{"formula": "Al13Gd9Ca3Si7O44N4", "sg": "C2", "xc": "PBEsol ΔSCF", "Ce³⁺ Stokes shift [eV]": 0.39}